freestanding (-111)-oriented monoclinic ZrO2 (P21/c) thin film with a thickness of 6 cation layers, zinc doping in the outermost cation plane, 1 Zn in place of Zr plus 1 O vacancy per 44 Å², bare surfaces
functional: PBEsol on r2SCAN+rVV10 geometries
remark: the same calculation in r2SCAN+rVV10 missed its lab check
ΔE_seg from the slab center, negative if favorable: -1.708 eV per Zn